{"formula": "triclinic Sr(OH)I·4H2O", "sg": "P-1", "xc": "r2SCAN+rVV10", "average electron effective mass [m_0]": 0.42}
{"formula": "monoclinic Au4HfIn", "sg": "C2/m", "xc": "DFT (r2SCAN)", "average QTAIM charge of Hf [e]": 1.93, "average QTAIM charge of Au [e]": -0.69, "average QTAIM charge of In [e]": 0.84}